DFT results

Ca2Au3In5 (0 1 0) (Cmc2_1, #36) by r2SCAN+rVV10 -> workfunction 4.2 eV
Sc5AsTe5 (C2/m, #12) by DFT (r2SCAN) -> atomic volume 26 Å³ per atom
LaTe5 (0 2 1) (Cmcm, #63) by r2SCAN+D4 -> surface energy σ 0.2 J m⁻²
Sc2MgCu3 (P-3m1, #164) by DFT (r2SCAN) -> atomic volume 16 Å³ per atom